Calculated properties

diffusion Monte Carlo on cohesion (with LDA's fixed nodes) run on iodine(V) oxide (P21/c) finished: DMC cohesive energy = 2.40 eV/atom
diffusion Monte Carlo on cohesion (with LDA's fixed nodes) run on bromine(I) fluoride (Cmc21) finished: DMC cohesive energy = 1.49 eV/atom